DFT results

## tetragonal ZnBeTe2 (#115), temperature: 300
Boltzmann equation in PET-MAD, on a structure that the potential relaxed and DFT didn't results
directionally averaged lattice contribution to the thermal conductivity at 300 K (MLFF + BTE): 20.39 W m-1 K-1
maximum directional lattice thermal conductivity κ_lat at T = 300 K (BTE with MLIP force constants): 22.35 W m-1 K-1
smallest eigenvalue of κ_lat (ML potential, phonon BTE, T = 300 K): 16.46 W m-1 K-1
lattice thermal conductivity anisotropy ratio κ_max/κ_min at 300 K (BTE, machine-learned potential): 1.36
average lattice thermal conductivity without isotope scattering at 300 K from the Boltzmann transport equation with a machine-learned interatomic potential: 21.92 W m-1 K-1
mean relative phonon linewidth at 300 K (BTE, machine-learning potential): 0.70 %

## hexagonal BaSrAg4 (#191)
r2SCAN meta-GGA results
heat of formation: -0.28 eV atom⁻¹